HfS₆TiV (space group P3m1) by vdW-DF-C09 => max. atomic spin moment m_s 1.073 Bohr magnetons
FeGa₃Ir₄La₂ (space group P4̄m2) by r²SCAN (remark: not the ground state) => formation energy from the elements -0.70 eV/atom
Cd₃Pb₃S₂Te₄ (space group P4mm) by GGA-PBEsol => formation energy from the elements -0.31 eV/atom
Ga₂PSb (space group P3m1), P3m1 ordered phase, 38% dissimilar pairs by HISS+SOC (remark: doubtful: it includes the strain energy of another functional's geometry) => energy measured from that of the P3m1 ordering with an unlike-pair fraction of 25% 2.045 meV atom⁻¹
Pb₃Te₇Zn₄ (space group Cm) by LDA => computed band-gap energy 0.79 eV
Au₆CdPt (space group I4/mmm) by r²SCAN => volumetric mass density 17.67 g/cm3, mean distance to the closest neighbouring atom 2.896 Å, lattice constant a 4.114 Å, unit cell dimension c 16.53 Å, ⟨d⟩ from the Cd site to its 12 NNs 2.904 Å
Nb₃Ta₅ (space group P4/mmm) by r²SCAN => computed band-gap energy 0.00 eV
AuMg₃Rh₄ (space group P4/mmm) by vdW-DF-cx => computed band-gap energy 0.00 eV